We ran r²SCAN on (01-12) cleavage of hexagonal titanium disilicide in P6222 (C40 structure, cut between atomic planes 0.44 Å apart, with 1 Si per cell outermost on one side and 2 Si per cell on the other) and found that its areal density of broken bonds is 48.7 per nm² and its elastic stiffness C′_33 (x′_3 along the plane normal) is 323 GPa.